formula; symmetry; theory; volume [Å3/atom]
Ge1 Ir1 Ti1; P-6m2; r2SCAN+SOC; 15.0